Calculated properties

rev-vdW-DF2 gives PdPtIn2F12 (space group C2/m) (remark: doubtful: the cell and its end members may not have kept one structure) a mixing enthalpy with respect to C2/m PtInF6 and C2/m PdInF6 of -21.09 meV/atom.